First-principles data

r²SCAN gives Ba2Cd(CN)6 (No. 164) a formation energy of -0.10 eV/atom.